When Co<sub>4</sub>GaO<sub>7</sub>Tl (space group P6<sub>3</sub>/mmc) is calculated with PBE+U, the maximum local spin moment is 2.690 μB.